Computed values

## monoclinic zirconium dioxide(010) slab (P21/c, No. 14), 7.8 Å thin film
rigid-ion Morse (force field) results
surface energy γ: 3.82 J/m²
measured: ZrO2 (monoclinic, P21/c): mean surface energy = 2.9 J/m² (surface enthalpy, hydrated surface, averaged over facets, calorimetry on nanoparticles)

## InGaO3 II(10-10) slab, 5.7 Å thin film
SevenNet-0 (machine-learned potential) results
surface energy γ: 0.70 J/m²

## Fe4Ni (C2/m), (100) surface, 5.8 Å film
MACE-MPA-0 (machine-learned potential) results
surface energy γ: 2.67 J/m²

## PdSe2 (Pa-3), (111) surface, 3.7 Å film
PBE results
surface energy γ: 0.43 J/m²

## rhombohedral GaAlO3 (gallium aluminum oxide) (R3c, No. 161), (11-20) facet, 7.3 Å thin film
SevenNet-l3i5 (machine-learned potential) results
surface energy γ: 1.48 J/m²

## orthorhombic TiNbSi4 (titanium niobium silicide) (Pmma, No. 51), (100) facet, 7.1 Å thin film
LDA results
remark: doubtful: it includes the strain energy of another functional's geometry
surface energy γ: 1.89 J/m²

## trigonal tellurium(0001) slab, 11.9 Å thin film
RPBE+D3 results
remark: doubtful: it includes the strain energy of another functional's geometry
surface energy γ: 0.46 J/m²

## Bi3Sb (Cm), (010) surface, 9.1 Å film
PBE results
surface energy γ: 0.28 J/m²

## rhombohedral PbSiGe2(11-20) slab (R3m, No. 160), 6.3 Å thin film
PBE results
surface energy γ: 0.47 J/m²

## monoclinic intermetallic AuCu3Sn4(010) slab (C2/m, No. 12), 6.3 Å thin film
PET-OMat-S (machine-learned potential) results
surface energy γ: 0.74 J/m²

## TlVC2 (R3m), (11-20) surface, 5.2 Å film
PET-OMAD-S (machine-learned potential) results
surface energy γ: 1.41 J/m²

## NiSi2 (Fm-3m), (110) surface, 7.6 Å film
PET-OMat-S (machine-learned potential) results
surface energy γ: 1.12 J/m²